{"formula": "orthorhombic BaI2", "sg": "Pnma, No. 62", "xc": "revPBE", "formation energy [eV per atom]": -1.8, "measured": "formation enthalpy = -602 kJ/mol (298 K)"}